Simulation summary

amorphous SiO2 with 4.1 OH per nm², reaction [C2H3O2]* + HfCp2Me2 → Me* + [C2H3O2]Hf(C5H5)2Me (HfCp2Me2 = bis(cyclopentadienyl)dimethylhafnium) at a full inhibitor layer of acetic acid (bound by AcOH + OH* → C2H3O2* + H2O; 3.4 per nm²), less one molecule per cell,, 1.45 nm² cell; HSE06-D3(BJ)//r2SCAN+rVV10 (remark: not checked against measurements; from a constrained structure, not a true saddle; one patch of a glass that a learned potential made; the slab has a lower form; the true top may be higher); transition-state energy (relative to the separated reactants): 0.98 eV; activation barrier (from the adsorbed state): 1.83 eV